rev-vdW-DF2 run on cleavage of NH2* into NH* and H* on Mo(321) with 14.4 NH per nm² preadsorbed, cell cross-section 1.11 nm^2 (remark: this method missed its lab check on clean surfaces' barriers; the barrier may be too high, as the path starts above the reactants' lowest state; the layer rearranges into a higher form than its reference, and a lower one may exist; the search may have missed a lower arrangement of the layer) finished: activation barrier relative to the adsorbed reactant = 1.71 eV, reverse barrier referenced to the products adsorbed separately = 1.61 eV, change in transition-state energy from the clean surface, with both energies relative to the gas = 1.09 eV
rev-vdW-DF2 run on the reaction CH3CH2OH* → CH2CH2OH* + H* on Rh(111) precovered with 1.9 (MeCp) per nm², 1.57 nm² cell (remark: this method missed its lab check on clean surfaces' barriers) finished: activation barrier relative to the adsorbed reactant = 0.73 eV, reverse barrier referenced to the products adsorbed separately = 0.72 eV
RPBE//rev-vdW-DF2 run on *Zn(C2H5)2 → *Zn(C2H5) + *C2H5 on Ir(111) (C2H5 precoverage 4.8 nm⁻²), cell cross-section 1.03 nm^2 (remark: it may split as it lands; the reactant is unbound in this method, so this means little) finished: activation barrier relative to the adsorbed reactant = 0.16 eV